Simulation summary

C4H2N10O7 (Pc, no. 7), 1.5 GPa
functional: rVV10
longest distance from C to its first shell of neighbours: 1.448 Å
change in volume: -6.602 %

C20H18 (C2, no. 5), (001)-plane biaxial strain: +1.2%
functional: HSE06+D3
longest distance from C to its first shell of neighbours: 1.506 Å
strain normal to the (001) plane: -2.129 %

C6H4S4 (P-1), at 1 GPa
functional: r2SCAN+D3(BJ)
longest distance from C to its first shell of neighbours: 1.351 Å
change in volume: -6.746 %

CO2-III (Cmce, no. 64), (010)-plane biaxial strain: +0.75%
functional: HSE06+D3
longest distance from C to its first shell of neighbours: 1.162 Å
strain normal to the (010) plane: -0.533 %